Simulation summary

At the r²SCAN on r²SCAN+rVV10 geometries level, a freestanding (10-10)-oriented film of wurtzite AlN (P63mc, 6 cation layers thick) (3x2 cell, bare film, In-doped at 1 Al sites, cell area 92 Å², dopants in the 2nd cation layer) (remark: not checked against measurements) shows a solution energy (taking up wurtzite InN and giving off wurtzite AlN) of 0.519 eV per In and a change on doping in the vacuum-level step (face near the dopants minus far face) of -0.08 eV. At the LDA on r²SCAN+rVV10 geometries level, a free-standing (0001) film of 7 cation layers cut from wurtzite (P63mc) GaN (2×2 cell, with 3 × (OH⁻ added on the positive face and H⁺ added on the negative face), doped with 1 In for Ga per 35 Å² cell, dopants in the middle layers) (remark: not checked against measurements) shows a solution energy (taking up wurtzite InN and giving off wurtzite GaN) of 0.375 eV per In.